DFT results

| Compound | Space group | Functional | Result |
|---|---|---|---|
| Ba2CuWO6 | I4/mmm | r²SCAN+U | theoretical Eg^dir 2.19 eV; theoretical band gap including spin-orbit coupling 2.05 eV |
| PdAg2Zn4 | P2/m, no. 10 | r²SCAN | interband ε2 at 3 eV 8.2; interband ε2 at 5 eV 4.2 |
| AcHCl2 | P21/m | r²SCAN | electron effective mass me* along the b direction 0.85 m₀; me* along c 2.3 m₀; effective mass of electrons normal to the (100) plane 21 m₀ |
| Sr3Ir2In3 | Cmcm | r²SCAN | Re(ε) at 633 nm -0.79; imaginary part of the dielectric constant at a wavelength of 633 nm 14 |